Crystal  Space group  Method  Computed smallest direct gap including spin–orbit coupling (SOC) [eV]
Li10AuN3  P-6m2, #187  DFT-r2SCAN  0.61
RbK2Tl2Cl5  Immm, #71  r²SCAN+rVV10  3.35